Simulation summary

| Formula | Symmetry | System | Theory | Work function Φ [eV] |
|---|---|---|---|---|
| (10-10)-oriented Au₃Co₂Hf₃ surface | P-62m | 12.0 Å thick | HSE12s | 3.79 |
| (110)-oriented RuNb₅ surface | P4/mmm | 4.5 Å thick | HISS | 4.43 |